wurtzite AlN with 16.7% La on the cation sublattice, (0001) film, ε_xx = ε_yy = +3%, single SQS cell (Al40La8N48), lowest unconstrained switching pathway found, 48 f.u. switched | r2SCAN (remark: not checked against measurements) | switching barrier E_b 32.7 meV per formula unit
ZrO2 in the polar orthorhombic Pca2_1 phase, (111)-oriented film under 0% epitaxial (biaxial) strain, coherent polarization switching through the tetragonal phase | r2SCAN+rVV10 (remark: not checked against measurements) | switching barrier E_b 42.7 meV per formula unit | P_sp (half the switching charge along c) 53.7 μC/cm² | P_s (⊥ film plane) 31.3 μC/cm²